Crystal  Symmetry  System  Method  Remark  Result
Al(CH3)Cl2 on the Al/Sc-terminated (111) surface of Al3Sc  -  -  detailed balance with unit sticking on rev-vdW-DF2  this method missed its lab check on binding energies  log₁₀ of the desorption rate coefficient in s⁻¹ at 200 °C -0.7; log₁₀ of the desorption rate coefficient in s⁻¹ at 300 °C 2.3; log₁₀ of the desorption rate coefficient in s⁻¹ at 400 °C 4.3
gaseous triethoxyarsine (As(OEt)3)  -  As atom (bonded to 3 O), isolated-molecule calculation  r²SCAN ΔSCF on r²SCAN+rVV10 geometries  its lab check passed, but lacked some of these elements; its calibration, in a metal, may not carry over  As 3d5/2 BE (vs. E_vac, one-point calibration to experiment) 49.51 eV
YB12 (yttrium dodecaboride)  Fm-3m  after r2SCAN structural relaxation  HSE  -  resistivity–mean free path product, constant-λ approximation 18.7 ×10⁻¹⁶ Ω m²
zinc-blende GaSb  F-43m  O migration by the interstitial mechanism, path: the lowest for long-range travel, charge 0  r²SCAN  not checked against measurements  ΔP_min, lowest principal value of the transition-state elastic dipole tensor less the orientational average of the ground-state one (P > 0 for expansion) -2.2 eV; intermediate principal value of the saddle-point elastic dipole tensor relative to the orientation-averaged ground state (positive = expansive) 0.8 eV; largest eigenvalue of ΔPij = Pij(saddle) − ⟨Pij(ground state)⟩ averaged over orientations (positive for lattice expansion) 1.5 eV
gas-phase DEA reaction CrOF2 + e⁻ → CrOF⁻ + F  -  -  PBE0-D3(BJ)//ωB97X-D3(BJ)  not checked against measurements  thermochemical onset at 0 K 3.22 eV
gas-phase reaction WF6 + Si(NH2)3 → WF5 + SiF(NH2)3  -  second reactant: a molecular model of a K centre, which is a threefold Si with an unpaired electron; surface modeled: silicon nitride  ωB97X-D3(BJ)  -  Hirshfeld partial charge on the W atom of the first product 0.94 e; Si-F distance (new bond, second product) 1.61 angstrom; Si-F Mayer BO (bond formed, product 2) 1.09; Hirshfeld partial charge q(Si) in the second product 0.50 e
gaseous Zn(dmae)  -  name: (2-dimethylaminoethoxo)zinc  ωB97X-D3(BJ)  -  R_Zn–O 1.878 angstrom; R_Zn–N 2.225 angstrom; N–Zn–O interatomic angle 86 deg
H atom transfer from adsorbed COOH to the Si-terminated CoSi2(111) surface, leaving CO2*  -  -  rev-vdW-DF2  this method missed its lab check  forward activation barrier from the adsorbed reactant 1.02 eV